Simulation summary

Task: estimate the HSE06 result for a (001) slab of NiZrSi2 (#63) (7.6 Å slab) (remark: doubtful: it includes the strain energy of another functional's geometry).
Answer: γ_surf 1.61 J/m2

Task: estimate the r2SCAN result for a (010) slab of MoV3 (#63) (12.6 Å slab).
Answer: γ_surf 2.77 J/m2

Q: What does HISS give for a (010) slab of PdCs2Sb2 (#63) (22.6 Å slab) (remark: doubtful: it includes the strain energy of another functional's geometry)?
A: The γ_surf is 0.15 J/m2.

Task: estimate the LDA result for a (110) slab of AlNiIrZr (#216) (4.4 Å slab) (remark: doubtful: it includes the strain energy of another functional's geometry).
Answer: γ_surf 2.07 J/m2